Calculated properties

With r2SCAN+rVV10, we obtain for C24H22CuN4O10S2 [P-1] a me* (DOS) of 13 mₑ, a CB effective density of states at room temperature of 1.2e+21 cm⁻³, an energy separation to the next conduction band of the same spin of 0.62 eV, an absolute energy difference between the majority- and minority-spin conduction band edges of 0.63 eV, a hole density-of-states effective mass of 14 mₑ and a valence-band effective DOS at room temperature of 1.3e+21 cm⁻³.
Calculations on Ti3Mo2In [P4/mmm] with r2SCAN yield a resistivity × MFP, worst axis of 50.2 ×10⁻¹⁶ Ω m².
With r2SCAN+rVV10, we obtain for Ga5I4Br [I4] an E_form of -0.30 eV per atom.
With r2SCAN, we obtain for AlZn2AuSr [Imm2] a number of electrons in occupied 5d states per Au atom of 9.7, an occupied Au 5d band centre relative to EF of -5.08 eV, a number of electrons in occupied 3d states per Zn atom of 10, an occupied Zn 3d band centre relative to EF of -7.43 eV, a number of electrons in occupied 3p states per Al atom of 3.1 and an occupied Al 3p band centre relative to EF of -2.70 eV.
Calculations on Ni2Zr3Sc [Pmc21] with r2SCAN yield an optical reflectivity R at 450 nm of 49 %, an optical reflectivity R at 550 nm of 52 %, an optical reflectivity R at 633 nm of 56 % and an optical reflectivity R at 650 nm of 56 %.
Calculations on CuPdY2 [P21/m] with r2SCAN yield a stiffness matrix element C11 of 114 GPa, a stiffness matrix element C12 of 69.9 GPa, a stiffness matrix element C13 of 60.1 GPa, a stiffness matrix element C22 of 112 GPa, a stiffness matrix element C23 of 66.8 GPa and a stiffness matrix element C33 of 101 GPa.
Calculations on MnCoIr6 [P4/mmm] with r2SCAN yield a g(EF) of 0.83 per eV per atom.
With r2SCAN+U, we obtain for GaFeNiO4 [P4122] an E_form of -1.76 eV per atom.
With r2SCAN, we obtain for RhY4Se2S [P2/m] a bare conduction-electron plasma energy Ep of 2.90 eV, a smallest principal Drude plasma energy ħω_p of 2.54 eV, an energy of the lowest plasmon mode of 12.06 eV, an absorptance averaged over the solar spectrum in the opaque limit of 58 %, a visible light transmittance of a 10 nm film of 48 % and a hyperbolic bandwidth of 0.00 eV.
Calculations on Na2TaNbN4 [P2/m] with HSE06 yield a calculated bandgap of 1.99 eV.
With r2SCAN, we obtain for CoFe2Si [Pmmm] a Co local moment of 1.25 μB and a Si local moment of -0.10 μB.
With r2SCAN, we obtain for Pd9PtAu2 [P4/mmm] a g(EF) of 1.26 per eV per atom.
With r2SCAN, we obtain for SnGaBaH [P3m1] a hydrostatic pressure coefficient of the energy gap of 103 meV/GPa, a calculated dE_g/d ln V of -4.09 eV, a calculated aV (lowest direct gap) of -4.09 eV and a bulk modulus B of 39.6 GPa.
Calculations on ZnPd5Y6 [Cmmm] with r2SCAN yield a real part ε1 of the complex permittivity for 633 nm light of -4.5 and an imaginary relative permittivity (2nk) at 633 nm of 8.4.
With r2SCAN+U, we obtain for Bi3Mn2O7 [Cm] a largest on-site spin moment (sphere-integrated) of 4.01 μB, a splitting between spin-up and spin-down bands averaged over the top 1 eV of filled states of 0.012 eV, a splitting between spin-up and spin-down bands averaged over the bottom 1 eV of empty states of 0.017 eV and a min E(other magnetic orders) − min E(altermagnetic orders) of 0.5 meV per magnetic atom.
Calculations on Ba4AmRu3O12 [C2/m] with r2SCAN yield a total magnetic moment per atom of 0.00 μ_B/atom.